* alpha-Al2O3 (R-3c, No. 167), La_Al–C_O complex, charge -1, spin 1/2, about C1 symmetry, nucleus: La with 7 O at 2.15 to 3.03 Å and 1 C at 2.32 Å, part of the defect, 2.32 Å from the atom with the most spin: DD-PBE0 on HSE06 geometries net spin on the atom (in its Voronoi cell) 0.092 electrons
* Si (Fd-3m, No. 227), interstitial La at the perfect 60° dislocation, Burgers vector 1/2⟨110⟩, line along ⟨110⟩, glide plane (111), core structure: glide set, with a 5/7 ring and its core atoms paired along the line, one defect per 15.4 Å of line: HSE06 on r²SCAN geometries (remark: not checked against measurements) most stable charge state (at the core, Fermi level at mid-gap) 1 e, most stable charge state (in the bulk, Fermi level at mid-gap) 1 e, transition level above the bulk valence band (+2/+1, at the core) 0.39 eV, transition level above the bulk valence band (+3/+1, in the bulk) 0.13 eV, transition level above the bulk valence band (+1/0, in the bulk) 0.67 eV, transition level above the bulk valence band (0/-1, in the bulk) 1.00 eV
* reaction SiH3Cl* → SiH2Cl* + H* on Si-terminated PtSi(011) (axes b < a < c) precovered with 4.4 PF3 per nm², simulation cell of 1.58 nm² in the surface plane: optB88-vdW//rev-vdW-DF2 (remark: the same calculation in rev-vdW-DF2 missed its lab check on clean surfaces' barriers; the layer rearranges into a lower form than its reference; the layer has a lower arrangement that the search missed; counts from the reactant's rearranged layer; the search may have missed a lower arrangement of the layer) activation barrier from the adsorbed reactant 0.17 eV
* interstitial H in amorphous In-Sn-Zn oxide (In:Sn:Zn = 1:1:1), 150-atom sample no. 4: r²SCAN + transition-state theory (remark: a learned potential made the glass; the activation energy is too high, to judge by measurements on In-Ga-Zn oxides) log10 of the defect's diffusivity in cm²/s (charge +1, at 100 °C) -17.8, log10 of the defect's diffusivity in cm²/s (charge +1, at 200 °C) -14.3, log10 of the defect's diffusivity in cm²/s (charge +1, at 300 °C) -12.1, log10 of the defect's diffusivity in cm²/s (charge +1, at 400 °C) -10.5
* 4H-SiC, Cl_C–B_Si complex, 4H polytype, charge +1, spin 1/2, on the hexagonal site of C and the quasi-cubic site of Si, about C1 symmetry, nucleus: Si with 3 C at 1.83 Å, 1 Cl at 2.48 Å and 3 Si at 2.64 Å, with the most spin: r²SCAN on HSE06 geometries net spin on the atom (in its Voronoi cell) 0.320 electrons
* near-interfacial V_O defect with one N atom added, a-SiO2 on a-InGaZnO4, model #2, within non-crystalline SiO2, 0.5 Å from interface no. 2: hybrid DFT (HSE06) (remark: one site in one model; the passivant doesn't stay bonded at the defect) net spin moment (charge state +5) 0.00 μB, length of the N atom's shortest bond, to O (charge state +5) 1.093 Å, intrinsic atomic orbital (IAO) charge of the N atom (charge state +5) 0.43 e
* Ir(111), with a quarter layer of O in fcc hollows (2×2), Cr atom (in C4CrO4; bonded to 4 C, and to 3 Ir of the surface) of reacted Cr(CO)6 (split into C4CrO4 (on Ir), CO2 (with O from the slab, with no bond to the surface) and CO (on Ir)), coverage 0.98 per nm²: r²SCAN ΔSCF on r²SCAN+rVV10 geometries (remark: not checked against measurements; other products may be lower; less sure for a transition metal in a compound) core-level Cr 2p3/2 binding-energy shift (relative to Cr bonded to 6 C in gaseous Cr(CO)6, after adding the adsorbate-free surface's work function) -1.89 eV, initial-state part of the Cr 2p3/2 shift (relative to Cr bonded to 6 C in gaseous Cr(CO)6, after adding the adsorbate-free surface's work function) 0.69 eV, final-state (screening) part of the Cr 2p3/2 shift (relative to Cr bonded to 6 C in gaseous Cr(CO)6, after adding the adsorbate-free surface's work function) -2.58 eV
* am-Ga2O3, O atom (neighbours Ga at 1.79 Å (which has 4 O), Ga at 1.88 Å (5 O), Ga at 1.99 Å (5 O); 1.44 Å from the defect) at an O vacancy (charge +2; the missing O was bonded to 3 Ga; nearest metals Ga at 1.6 Å, Ga at 2.1 Å, Ga at 2.2 Å, Ga at 3.1 Å and Ga at 3.3 Å), broadening = 1 eV, energy calibrated to expt. ZnO peak: r²SCAN with half a core hole (remark: such values missed their lab check; a learned potential made the glass; includes a lasting rearrangement of the glass) onset of the O K-edge absorption (where the cross-section reaches 0.25 Mb) 533.26 eV, centroid of the O K-edge absorption (over 528 to 548 eV) 539.34 eV, peak energy of the O K-edge absorption (1st of 4 peaks) 535.4 eV, peak energy of the O K-edge absorption (2nd of 4 peaks) 537.9 eV, peak energy of the O K-edge absorption (3rd of 4 peaks) 541.3 eV, peak energy of the O K-edge absorption (4th of 4 peaks) 545.6 eV
* Re interstitial in a-Ni50Zr50, initially placed in the largest voids and relaxed, averaged over sites: DFT (r2SCAN) (remark: this method missed its lab check; a learned potential made the glass; some hops end in hardly any well; other atoms move most in some hops; single hops understate the barrier to diffusion) barrier of the easiest single hop 1.03 eV
* RhSi (Pnma, No. 62), dissolved Al, rich limits from the elemental reference phases or the onset of spontaneous vacancy formation, neglecting secondary compound phases: optB86b-vdW on r²SCAN geometries (remark: not checked against measurements) equilibrium activation energy of diffusion as an interstitial, from its most stable site (Rh-rich) 3.61 eV, equilibrium activation energy of diffusion as an interstitial, from its most stable site (Si-rich) 2.15 eV
* a-GaZnO (Ga:Zn = 1:5), O atom (of a hydroxyl; neighbours Zn at 2.00 Å (which has 4 O), Zn at 2.11 Å (4 O), Zn at 2.14 Å (4 O); H at 0.972 Å; 0.97 Å from the defect) at interstitial H (charge +1; as a hydroxyl; nearest metals Zn at 2.4 Å, Zn at 2.5 Å, Zn at 2.5 Å, Zn at 2.6 Å and Zn at 2.6 Å), broadening = 1 eV, energy calibrated to expt. ZnO peak: r²SCAN with half a core hole (remark: not checked against measurements; a learned potential made the glass) peak cross-section of the O K-edge absorption (1st of 2 peaks) 0.91 Mb, peak cross-section of the O K-edge absorption (2nd of 2 peaks) 1.48 Mb
* otherwise adsorbate-free Ge(001)-(2×1), reaction Br* + H* → HBr(g) (recombinative desorption) at facing atoms of two dimer rows (Ge-Br and Ge-H), 2.56 nm² slab cell: HSE06-D3(BJ)//r²SCAN+rVV10 (remark: r2SCAN+rVV10 missed its lab check on barriers; no saddle was found) activation barrier 1.79 eV